| Compound | Space group | Case | Theory | Remark | Result |
|---|---|---|---|---|---|
| 4H-SiC | #186 | La$_{C}$, 4H polytype, C site of h type, +2 charge state, 1 unpaired electron, La moved off the substitutional position, 1×10^20 cm⁻³ defects, no phonon–carrier scattering | PBEsol (partly with r2SCAN force constants) + T-matrix and Boltzmann transport | the same calculation in r2SCAN missed its lab check on dopants that give free carriers; the defect's scattering is probably a little low; leaves out scattering by the defect's spin or reorientation; from a small supercell, whose images affect the defect strongly; sensitive to a small gap between the defect's levels | in-plane (⊥ c) lattice thermal conductivity at 300 K 99.0 W/mK; c-axis lattice thermal conductivity κ$_{L}$ at 300 K 90.4 W/mK |
| w-AlN | - | W$_{Al}$, defect charge +2, spin moment 1 μ$_{B}$, 1×10²⁰ defects per cm³, phonon-electron scattering not included | PBEsol (partly with r2SCAN force constants) + T-matrix and Boltzmann transport | the same calculation in r2SCAN missed its lab check on dopants that give free carriers; the defect's scattering is probably a little low; leaves out scattering by the defect's spin or reorientation; from a small supercell, whose images affect the defect strongly; the force constants are rough; sensitive to a small gap between the defect's levels | in-plane (⊥ c) lattice thermal conductivity at 300 K 84.2 W/mK; c-axis lattice thermal conductivity κ$_{L}$ at 300 K 88.5 W/mK |
| beta-Ga$_{2}$O$_{3}$ | - | Bi$_{Ga}$, neutral defects on octahedrally coordinated Ga sites at 1×10²⁰ cm⁻³, orientation-averaged | PBEsol (partly with r2SCAN force constants) + T-matrix and Boltzmann transport | the same calculation in r2SCAN missed its lab check | κ$_{L}$ (300 K, defect mass perturbation only) 13.8 W/mK; lattice thermal conductivity κ$_{L}$ at 300 K including only the force-constant perturbation of the defect 12.9 W/mK |